r2SCAN+rVV10 predicts that a Zn(0001) coating on Ti-terminated TiB$_{2}$(0001) has a work of separation W$_{sep}$ of 3.65 J m-2, a W$_{ad}$ (capped at 2γ_metal) of 1.15 J m-2, a θ$_{c}$ of 0 degrees and an interlayer distance at the interface of 2.23 Å.